{"formula": "second intermediate in the aqueous cleavage of the Si-O bond of Si(NHSiH3)(OSiH3)(OH)-OSiH3 (a cluster model of silicon oxynitride) by HF", "case": "3 further explicit waters, etchant at 1 mol/L, associative path; at this point: adduct", "xc": "B3LYP-D4/C-PCM", "Si–O(leaving group) distance [Å]": 1.655, "Si–F bond distance (new bond) [Å]": 1.697, "new bond–leaving group bond angle [deg]": 95}